First-principles data

With harmonic transition-state theory on rev-vdW-DF2, we obtain for the reaction Ir(Cp)* → Ir(cyclo[CCHCHCHCH])* + H* on Ir(211) (remark: this method missed its lab check on barriers) a log10(k_f/s⁻¹) at 200 °C of 7.2, a log10(k_f/s⁻¹) at 300 °C of 8.2, a log10(k_f/s⁻¹) at 400 °C of 9.0 and a log10 of the backward rate constant in site⁻¹ s⁻¹ at 300 °C and unit coverages of 5.7.
With harmonic transition-state theory on optB88-vdW//rev-vdW-DF2, we obtain for the reaction Rh(acac)3* → Rh(CH3C(O)CHC(CH2)O)(acac)2* + H* on Rh(111) precovered with 5.1 O per nm² (1.57 nm² cell, acac: acetylacetonate) (remark: the same calculation in rev-vdW-DF2 missed its lab check on clean surfaces' barriers; may be too fast, as any rise to the separated fragments isn't counted) a log10(k_f/s⁻¹) at 200 °C of 9.1, a log10(k_f/s⁻¹) at 300 °C of 9.8 and a log10(k_f/s⁻¹) at 400 °C of 10.3.
Calculations on the surface reaction CH3NHCH2* → CH3NHCH* + H* on the Ni-terminated δ-Ni2Si(100) surface (axes b < a < c) with harmonic transition-state theory on optB88-vdW//rev-vdW-DF2 (remark: the same calculation in rev-vdW-DF2 missed its lab check on barriers) yield a log10(k_f/s⁻¹) at 200 °C of 5.6, a log10(k_f/s⁻¹) at 300 °C of 7.0, a log10(k_f/s⁻¹) at 400 °C of 8.0 and a log10 of the backward rate constant in site⁻¹ s⁻¹ at 300 °C and unit coverages of 9.2.
With harmonic transition-state theory on RPBE//rev-vdW-DF2, we obtain for *CH2 → *CH + *H on Al3Ti(110) (Al-terminated) a log10(k_f/s⁻¹) at 200 °C of 6.6, a log10(k_f/s⁻¹) at 300 °C of 7.7, a log10(k_f/s⁻¹) at 400 °C of 8.5 and a log10 of the backward rate constant in site⁻¹ s⁻¹ at 300 °C and unit coverages of 11.0.
With harmonic transition-state theory on rev-vdW-DF2, we obtain for the reaction BCl2* → BCl* + Cl* on Mo(110) precovered with 23.2 B per nm² (1.12 nm² cell) (remark: this method missed its lab check on clean surfaces' barriers) a log10(k_f/s⁻¹) at 200 °C of 10.0, a log10(k_f/s⁻¹) at 300 °C of 10.4, a log10(k_f/s⁻¹) at 400 °C of 10.7 and a log10 of the backward rate constant in site⁻¹ s⁻¹ at 300 °C and unit coverages of 3.9.
Calculations on breakdown of CCCCO already adsorbed on ruthenium (10-11) into CCC* and CO* with harmonic transition-state theory on r2SCAN+rVV10//rev-vdW-DF2 (remark: the same calculation in rev-vdW-DF2 missed its lab check on barriers) yield a log10(k_f/s⁻¹) at 200 °C of 9.5, a log10(k_f/s⁻¹) at 300 °C of 10.2, a log10(k_f/s⁻¹) at 400 °C of 10.7 and a log10 of the backward rate constant in site⁻¹ s⁻¹ at 300 °C and unit coverages of 1.0.
With harmonic transition-state theory on RPBE//rev-vdW-DF2, we obtain for bond scission in CH3CH2CH2C* yielding CH3CH2CHC* + H* on Si-terminated TiSi(210) (axes chosen so that b < c < a) a log10(k_f/s⁻¹) at 200 °C of 7.3, a log10(k_f/s⁻¹) at 300 °C of 8.4, a log10(k_f/s⁻¹) at 400 °C of 9.1 and a log10 of the backward rate constant in site⁻¹ s⁻¹ at 300 °C and unit coverages of 11.1.
With harmonic transition-state theory on r2SCAN+rVV10//rev-vdW-DF2, we obtain for the reaction CH3* + O* → CH2* + OH* on W(110) (remark: the same calculation in rev-vdW-DF2 missed its lab check on barriers) a log10 of the forward rate constant in site⁻¹ s⁻¹ at 200 °C and unit coverages of -1.5, a log10 of the forward rate constant in site⁻¹ s⁻¹ at 300 °C and unit coverages of 1.0, a log10 of the forward rate constant in site⁻¹ s⁻¹ at 400 °C and unit coverages of 2.8 and a log10 of the backward rate constant in site⁻¹ s⁻¹ at 300 °C and unit coverages of 8.5.
With harmonic transition-state theory on rev-vdW-DF2, we obtain for the reaction CH3CN* + O* → CH2CN* + OH* on Ni(111) (remark: this method missed its lab check on barriers) a log10 of the forward rate constant in site⁻¹ s⁻¹ at 200 °C and unit coverages of 0.1, a log10 of the forward rate constant in site⁻¹ s⁻¹ at 300 °C and unit coverages of 2.3, a log10 of the forward rate constant in site⁻¹ s⁻¹ at 400 °C and unit coverages of 3.8 and a log10 of the backward rate constant in site⁻¹ s⁻¹ at 300 °C and unit coverages of 6.6.
With harmonic transition-state theory on r2SCAN+rVV10//rev-vdW-DF2, we obtain for SiBr2I2* → SiBrI2* + Br* on the Si-terminated C54-TiSi2(111) surface (remark: the same calculation in rev-vdW-DF2 missed its lab check on barriers; the path may rise further; only an estimate, as no saddle converged; further bonds break past the saddle) a log10(k_f/s⁻¹) at 200 °C of 7.3, a log10(k_f/s⁻¹) at 300 °C of 8.3, a log10(k_f/s⁻¹) at 400 °C of 9.0, a log10 of the backward rate constant in site⁻¹ s⁻¹ at 300 °C and unit coverages of -1.2 and a log10 of the reactive uptake coefficient per gas-surface collision at T = 300 °C of -4.0.
Calculations on the decomposition of ScCl3* to ScCl2* + Cl* over Al/Sc-terminated Al3Sc(111) in the presence of preadsorbed atomic hydrogen (10.3 atoms/nm²) (A = 1.16 nm²) with harmonic transition-state theory on rev-vdW-DF2 (remark: this method missed its lab check on clean surfaces' barriers; the barrier may be far too high, as the path may not begin at the reactant's lowest pose; the layer rearranges into a higher form than its reference, and a lower one may exist; may be too fast, as any rise to the separated fragments isn't counted) yield a log10(k_f/s⁻¹) at 200 °C of 4.1, a log10(k_f/s⁻¹) at 300 °C of 5.7, a log10(k_f/s⁻¹) at 400 °C of 6.7 and a log10 of the reactive sticking coefficient at 300 °C, neglecting site blocking by the layer of 0.0.
Calculations on the elementary step Ti(CH3)I3* → TiI3* + CH3* on Al-terminated γ-phase TiAl(110) with harmonic transition-state theory on r2SCAN+rVV10//rev-vdW-DF2 (remark: the same calculation in rev-vdW-DF2 missed its lab check on barriers; the energy of spin polarization is rev-vdW-DF2's; the slab's lower magnetic state isn't used) yield a log10(k_f/s⁻¹) at 200 °C of 7.9, a log10(k_f/s⁻¹) at 300 °C of 8.9, a log10(k_f/s⁻¹) at 400 °C of 9.6 and a log10 of the backward rate constant in site⁻¹ s⁻¹ at 300 °C and unit coverages of 9.5.
Calculations on the surface reaction SiH2I2* → SiHI2* + H* on the Si-terminated PtSi(011) surface (axes b < a < c) with harmonic transition-state theory on optB88-vdW//rev-vdW-DF2 (remark: the same calculation in rev-vdW-DF2 missed its lab check on barriers; the barrier may be too low, as DFT didn't follow the whole path) yield a log10(k_f/s⁻¹) at 200 °C of 8.6, a log10(k_f/s⁻¹) at 300 °C of 9.3, a log10(k_f/s⁻¹) at 400 °C of 9.8, a log10 of the backward rate constant in site⁻¹ s⁻¹ at 300 °C and unit coverages of -1.9 and a log10 of the reactive uptake coefficient per gas-surface collision at T = 300 °C of -2.0.
Calculations on CH3C(CH2)(CH3)N* dissociation to CH3C(CH3)N* + CH2* on Mo3Si(110)-Si with harmonic transition-state theory on RPBE//rev-vdW-DF2 yield a log10(k_f/s⁻¹) at 200 °C of -1.5, a log10(k_f/s⁻¹) at 300 °C of 1.0, a log10(k_f/s⁻¹) at 400 °C of 2.8 and a log10 of the backward rate constant in site⁻¹ s⁻¹ at 300 °C and unit coverages of 1.1.
With harmonic transition-state theory on rev-vdW-DF2, we obtain for *SiClN(CH3)2 → *SiN(CH3)2 + *Cl on CoSi2(111) (Si-terminated) (remark: this method missed its lab check on barriers; no saddle was found on the path) a log10(k_f/s⁻¹) at 200 °C of 7.5, a log10(k_f/s⁻¹) at 300 °C of 8.9, a log10(k_f/s⁻¹) at 400 °C of 9.9 and a log10 of the backward rate constant in site⁻¹ s⁻¹ at 300 °C and unit coverages of 10.4.
With harmonic transition-state theory on optB88-vdW//rev-vdW-DF2, we obtain for H elimination from adsorbed cyclo[CH2CH2CH2CHCH] to adsorbed cyclo[CH2CH2CHCHCH] plus adsorbed H on the Si-terminated NiSi2(111) surface (remark: the same calculation in rev-vdW-DF2 missed its lab check on barriers) a log10(k_f/s⁻¹) at 200 °C of 3.9, a log10(k_f/s⁻¹) at 300 °C of 5.6, a log10(k_f/s⁻¹) at 400 °C of 6.9, a log10 of the backward rate constant in site⁻¹ s⁻¹ at 300 °C and unit coverages of 6.5 and a log10 of the reactive uptake coefficient per gas-surface collision at T = 300 °C of -2.0.
Calculations on the reaction Co(CO)* → Co* + CO* on Co/Si-terminated CoSi(100) with harmonic transition-state theory on optB88-vdW//rev-vdW-DF2 (remark: the same calculation in rev-vdW-DF2 missed its lab check on barriers; no saddle, as the path falls straight to the products) yield a log10(k_f/s⁻¹) at 200 °C of 7.9, a log10(k_f/s⁻¹) at 300 °C of 8.6, a log10(k_f/s⁻¹) at 400 °C of 9.1 and a log10 of the backward rate constant in site⁻¹ s⁻¹ at 300 °C and unit coverages of 9.2.
With harmonic transition-state theory on optB88-vdW//rev-vdW-DF2, we obtain for AlF2(ads) → AlF(ads) + F(ads) on NiAl(110) with mixed Al/Ni termination (remark: the same calculation in rev-vdW-DF2 missed its lab check on barriers) a log10(k_f/s⁻¹) at 200 °C of 4.7, a log10(k_f/s⁻¹) at 300 °C of 6.2, a log10(k_f/s⁻¹) at 400 °C of 7.2 and a log10 of the backward rate constant in site⁻¹ s⁻¹ at 300 °C and unit coverages of 12.4.
With harmonic transition-state theory on optB88-vdW//rev-vdW-DF2, we obtain for the reaction between surface-bound Ta(CH3O)2 and one hydrogen adatom to give Ta(CH3O) and CH3OH, both adsorbed, on the N-terminated (10-11) face of epsilon-phase TaN (remark: the same calculation in rev-vdW-DF2 missed its lab check on barriers; the saddle is only one stage's, and another may be higher; DFT didn't follow the whole path) a log10 of the forward rate constant in site⁻¹ s⁻¹ at 200 °C and unit coverages of -17.1, a log10 of the forward rate constant in site⁻¹ s⁻¹ at 300 °C and unit coverages of -11.6, a log10 of the forward rate constant in site⁻¹ s⁻¹ at 400 °C and unit coverages of -7.7 and a log10 of the backward rate constant in site⁻¹ s⁻¹ at 300 °C and unit coverages of 4.1.